According to r2SCAN+rVV10, Gd2Sn2O7(110) [Fd-3m]/K2Se3(100) [Cmc21] has a work of separation of 0.552 J/m², a shortest distance across of 1.93 Å and an interface dipole of -0.411 eV.
According to r2SCAN+rVV10 with HSE06 band edges, monolayer ZrSe2 on ZrTe2 (remark: this method failed a lab check: a barrier's change between two contacts, against spectra) has an electron barrier of 0.258 eV and a hole barrier of 0.784 eV.
At the r2SCAN+rVV10 level, I41/amd YSi2(103) on I41/amd ZrSiO4(110) (remark: this method failed a lab check: work of separation) shows a work of separation of 0.744 J/m².
At the r2SCAN+rVV10 level, TiAl(101) [P4/mmm]/BN(0001) [P63/mmc] shows a shortest distance across of 3.82 Å and an interface dipole of 0.438 eV.
According to r2SCAN+rVV10 with HSE06 band edges, the InS(101) [Pnnm]/Cu2O(111) [Pn-3m] heterointerface has a valence offset (film less substrate) of -0.434 eV and a conduction offset (film less substrate) of -0.498 eV.
At the HSE06+SOC level, the InxGa1−xAs (x = 0.25)/Al0.9375Ga0.0625As0.75Sb0.25 heterojunction (substrate: GaAs(001)) shows an electron barrier from the first layer into the second of 0.307 eV, a hole barrier from the first layer into the second of 0.152 eV, a calculated first layer's gap of 0.950 eV and a calculated second layer's gap of 1.41 eV.
At the r2SCAN+rVV10 with HSE06 band edges level, the CdSe(110) [F-43m]/HfO2(110) [Fm-3m] heterointerface shows a valence offset (film less substrate) of 1.93 eV and a conduction offset (film less substrate) of -2.11 eV.
According to r2SCAN+rVV10, Ba3W2O9(11-20) [R-3c]/SnO2(101) [P42/mnm] has a work of separation of 0.953 J/m², a shortest distance across of 2.16 Å and an interface dipole of -2.86 eV.